Simulation summary

YZnSn2 in P4/nmm | r2SCAN+SOC (remark: doubtful: it includes the strain energy of another functional's geometry) | energy of formation: -0.49 eV/atom
Ga3TaV4 in Immm, #71 | PBEsol | energy of formation: -0.19 eV/atom
Ag8CdGa6InSr4 in I-42m, #121 | PET-OMat-S (machine-learned potential) | energy of formation: -0.29 eV/atom
AgMoZr6 in C2/m, #12 | PBEsol (remark: doubtful: it relaxed to a cell whose proportions differ from the given one's by over 8%) | energy of formation: -0.03 eV/atom
TiVC in I-42d | MACE-MPA-0 (machine-learned potential) | energy of formation: -0.57 eV/atom
Al3Ba6InO12 in Amm2, #38 | PBEsol | energy of formation: -2.73 eV/atom
Cd2Hg4SeS5 in P1 | BLYP+D3 (remark: doubtful: it includes the strain energy of another functional's geometry) | energy of formation: -0.63 eV/atom
Ni6Si4Ti in P-6m2, #187 | LDA (remark: doubtful: it includes the strain energy of another functional's geometry) | energy of formation: -0.68 eV/atom
BiHf3Pd3Sb2 in P-62m, #189 | r2SCAN | energy of formation: -0.47 eV/atom
Ca3Pd2Sn3 in C2/m | HSE06 (remark: doubtful: it includes the strain energy of another functional's geometry) | energy of formation: -0.77 eV/atom
Cs2CdSbH in P21/m | r2SCAN | energy of formation: -0.44 eV/atom
tetragonal YC2 in I4/mmm | PBEsol | energy of formation: -0.23 eV/atom; vs lab value: formation enthalpy -26 kcal/mol (298.15 K)
AuSn4Sb in C2/c | MS-PBEl (remark: doubtful: it includes the strain energy of another functional's geometry) | energy of formation: -0.04 eV/atom
RuAl12 in Im-3 | PET-OMat-S (machine-learned potential) | energy of formation: -0.17 eV/atom
AlB4InN2Sb4 in Cm, #8 | vdW-DF3-opt1 (remark: doubtful: it includes the strain energy of another functional's geometry) | energy of formation: 0.06 eV/atom
C3Hf2Nb in P-3m1, #164 | r2SCAN+SOC (remark: doubtful: it includes the strain energy of another functional's geometry) | energy of formation: -1.01 eV/atom